First-principles data

monoclinic Ga2O3 (β phase, C2/m) with a substitutional La density of 6.3×10²⁰/cm³ (1.67% of the Ga lattice sites), periodic array of neutral dopants, site beside 6 O, at the undoped r2SCAN lattice, no spin-orbit coupling by r2SCAN meta-GGA (remark: not checked against measurements) -> calculated mean energy of the in-gap dopant band (VBM = 0) 0.07 eV, calculated bottom of the impurity band in the band gap, measured from the valence band maximum 0.06 eV, calculated upper edge of the in-gap impurity band relative to the VBM 0.10 eV, occupancy of the in-gap impurity band 100 %, La-projected weight of the in-gap impurity band 6 %, proportion of the impurity-induced gap states on the lanthanum atom's nearest neighbours 44 %
2H-MoTe2 (P63/mmc) with Sb on 6.25% of the Te sites (1.6×10²¹ cm⁻³), bulk layered crystal, periodic array of neutral dopants, at the undoped r2SCAN+rVV10 lattice, no spin-orbit coupling by LAK on r2SCAN+rVV10 geometries (remark: not checked against measurements; its carriers are neither clearly free nor bound; the valence band edge is ill-defined) -> calculated mean energy of the in-gap dopant band (VBM = 0) 0.08 eV, calculated bottom of the impurity band in the band gap, measured from the valence band maximum -0.15 eV, calculated upper edge of the in-gap impurity band relative to the VBM 0.33 eV, occupancy of the in-gap impurity band 51 %, Sb-projected weight of the in-gap impurity band 13 %, proportion of the impurity-induced gap states on the antimony atom's nearest neighbours 39 %
Ia-3 In2O3 with 9.5×10²⁰ S atoms/cm³ occupying 2.08% of the O positions, periodic array of neutral dopants, at the undoped r2SCAN lattice, no spin-orbit coupling by TASK on r2SCAN geometries (remark: not checked against measurements) -> calculated mean energy of the in-gap dopant band (VBM = 0) 0.34 eV, calculated bottom of the impurity band in the band gap, measured from the valence band maximum 0.23 eV, calculated upper edge of the in-gap impurity band relative to the VBM 0.46 eV, occupancy of the in-gap impurity band 100 %, S-projected weight of the in-gap impurity band 23 %, proportion of the impurity-induced gap states on the sulfur atom's nearest neighbours 7 %
InP (space group F-43m) doped with 6.1×10²⁰ cm⁻³ Cl occupying 3.12% of the P sublattice, periodic array of neutral dopants, at the undoped r2SCAN+rVV10 lattice, site symmetry m, no spin-orbit coupling by TASK on r2SCAN geometries (remark: not checked against measurements; the host is distorted throughout the cell) -> calculated mean energy of the in-gap dopant band (VBM = 0) 0.27 eV, calculated bottom of the impurity band in the band gap, measured from the valence band maximum 0.22 eV, calculated upper edge of the in-gap impurity band relative to the VBM 0.31 eV, occupancy of the in-gap impurity band 100 %, Cl-projected weight of the in-gap impurity band 9 %, proportion of the impurity-induced gap states on the chlorine atom's nearest neighbours 32 %